We ran HSE06 with spin-orbit coupling where it matters, over all directions on monoclinic AgZnInTe3 [Cm] and found that its electron effective mass m* is 0.10 m0. When MgNiBr4 [C2/m] (carriers: electrons) is calculated with HSE06 with spin-orbit coupling where it matters, over all directions (remark: without spin-orbit coupling), the electron effective mass m* is 3.78 m0. We ran HSE06 with spin-orbit coupling where it matters, over all directions on tetragonal ZnIn2SnP4 [I-42m] and found that its electron effective mass m* is 0.11 m0. When AgAl3As2Se2 [P-4m2] is calculated with HSE06 with spin-orbit coupling where it matters, over all directions, the electron effective mass m* is 0.17 m0. When orthorhombic Ba2Sc2O5 [Pbam] is calculated with HSE06 with spin-orbit coupling where it matters, over all directions, the electron effective mass m* is 1.07 m0. When orthorhombic Ti3SnO8 [Immm] is calculated with r²SCAN, the electron effective mass m* is 1.05 m0. We ran r2SCAN+rVV10 on orthorhombic In4Se3 (tetraindium triselenide) [Pnnm] and found that its electron effective mass m* is 0.17 m0. When monoclinic In2Te2Se [Cc] is calculated with r²SCAN, the electron effective mass m* is 0.19 m0. We ran r2SCAN, without spin-orbit coupling, over all directions on tetragonal KCaBi [P4/nmm] and found that its electron effective mass m* is 0.20 m0. When cubic HfOS (hafnium oxysulfide) [P213] is calculated with HSE06 with spin-orbit coupling where it matters, over all directions, the electron effective mass m* is 1.23 m0. When monoclinic Sr4AsI5 [C2/m] is calculated with r²SCAN, the electron effective mass m* is 0.60 m0. We ran r2SCAN, without spin-orbit coupling, over all directions on rutile GeO2 [P42/mnm] and found that its electron effective mass m* is 0.27 m0. When tetragonal CuGa3As2Te2 [P-4m2] is calculated with HSE06 with spin-orbit coupling where it matters, over all directions, the electron effective mass m* is 0.11 m0. We ran HSE06 with spin-orbit coupling where it matters, over all directions on 2H-molybdenum ditelluride [P63/mmc] and found that its electron effective mass m* is 0.53 m0. When Ag2CdGeTe3Se [Cm] is calculated with HSE06 with spin-orbit coupling where it matters, over all directions, the electron effective mass m* is 0.11 m0. When cubic Bi12OsO20 [I23] is calculated with r2SCAN, without spin-orbit coupling, over all directions, the electron effective mass m* is 1.14 m0. We ran HSE06 with spin-orbit coupling where it matters, over all directions on monoclinic Sr2In2SnS7 [P21/m] and found that its electron effective mass m* is 0.86 m0. We ran HSE06 with spin-orbit coupling where it matters, over all directions on monoclinic MgZn2Se3 [Cc] and found that its electron effective mass m* is 0.17 m0. When tetragonal ZnGa2SnP4 [I-42m] is calculated with HSE06 with spin-orbit coupling where it matters, over all directions, the electron effective mass m* is 0.58 m0. We ran HSE06 with spin-orbit coupling where it matters on orthorhombic Sb2Se2S [Pnma] (carriers: electrons) and found that its electron effective mass m* is 0.42 m0. In experiments on GaSe (phase not stated), the electron mass is 0.5 m_e (in the basal plane). When gamma′-GaSe [R-3m] is calculated with r²SCAN, the electron effective mass m* is 0.29 m0. We ran r²SCAN on Hf(CN2)2 [Pbcn] and found that its electron effective mass m* is 0.95 m0. When monoclinic IrSb2 [P21/c] is calculated with r2SCAN, without spin-orbit coupling, over all directions, the electron effective mass m* is 0.75 m0. We ran r²SCAN on tetragonal InPS4 [I-4] and found that its electron effective mass m* is 0.68 m0. We ran r²SCAN on monoclinic Ga2AlAsTe3 [Cm] and found that its electron effective mass m* is 0.17 m0. When rock-salt YN [Fm-3m] is calculated with r2SCAN, over all directions, the electron effective mass m* is 0.23 m0. When monoclinic Hg3SbI2Cl [Pm] is calculated with HSE06 with spin-orbit coupling where it matters, the electron effective mass m* is 0.18 m0. When trigonal CaSiTeO6 [P312] is calculated with HSE06 with spin-orbit coupling where it matters, over all directions, the electron effective mass m* is 0.56 m0. When KIn5S8 [Cm] is calculated with r2SCAN+rVV10, without spin-orbit coupling, over all directions, the electron effective mass m* is 0.21 m0. We ran r²SCAN on cubic Zn3BeTe4 [P-43m] and found that its electron effective mass m* is 0.25 m0. When monoclinic Ag2CdSiS4 [Pc] (carriers: electrons) is calculated with HSE06 with spin-orbit coupling where it matters, over all directions, the electron effective mass m* is 0.23 m0. When orthorhombic In3VO7 [Cmcm] is calculated with HSE06 with spin-orbit coupling where it matters, over all directions, the electron effective mass m* is 1.37 m0.